DFT results

formula	symmetry	functional	calculated band gap Eg [eV]	expt.
Mg2AgZn	P4/mmm	r2SCAN	0.0	-
Ca2IrGa3	R-3m	r2SCAN	0.0	-
Sr3Pb(CO3)4	R32	HSE06	5.7	-
ordered Cs0.5Rb2Na0.5Bi	P-6m2	r2SCAN+rVV10	0.0	-
La5AgZn2	Ibam	r2SCAN	0.0	-
Rb5CuP2	R-3m	HSE06	1.5	-
BaAg2MnS4	I222	HSE06	0.0	-
Pt2Se3	R-3m	HSE06	0.0	-
Mg2NiRuAs2	Ibam	HSE06	0.0	-
NpB12H12	P1	HSE06	1.7	-
K3Cr(PO4)2	C2/m	HSE06	5.0	-
Rb2Ag2SeS	Amm2	HSE06	2.6	-
K2CdGeSe4	I-4	HSE06	2.5	-
Ra2CaReO6	Fm-3m	HSE06	1.1	-
MnSiO3 clinopyroxene	-	HSE06	4.3	-
AgRuO3	Pmmm	HSE06	0.0	-
TlHgMnCl5	C2/c	HSE06	3.1	-
Ta3VFe2	P4/mmm	r2SCAN	0.0	-
elpasolite K2NaYF6	-	HSE06	8.6	-
CuAu-ordered In0.5Ga0.5Sb	-	HSE06	0.4	In0.5Ga0.5Sb (alloy, F-43m): band gap = 0.34 eV
CuC10N2H8I2Cl2	P-1	HSE06	3.1	-
RbLuCdSe3	Cmcm	HSE06	3.0	-
LiAg2MnCl6	P1	HSE06	0.9	-
VPd8Pt2	C2/m	r2SCAN	0.0	-